- gallium antimonide (F4̄3m), constant hydrostatic P = 4 GPa, tension ∥ [100], other σij relaxed, σ and ε referenced to the state under P alone: DFT-r2SCAN strain enthalpy (at 27.5% tensile strain) 403.0 meV/atom, strain enthalpy (at 28.7% tensile strain) 431.1 meV/atom, strain enthalpy (at 30% tensile strain) 457.8 meV/atom
- TaAl3 (I4/mmm), D022 structure, under a constant hydrostatic pressure of 4 GPa, in shear on (001) along [010], other stresses relaxed, stress and strain counted from the hydrostatic state: DFT-r2SCAN (remark: past the first instability in r2SCAN) strain enthalpy (at 24.5% shear strain) 289.6 meV/atom, strain enthalpy (at 28% shear strain) 355.8 meV/atom, strain enthalpy (at 30% shear strain) 392.8 meV/atom, strain enthalpy (at 31.5% shear strain) 421.4 meV/atom, strain enthalpy (at 32.4% shear strain) 435.0 meV/atom, strain enthalpy (at 33.2% shear strain) 444.2 meV/atom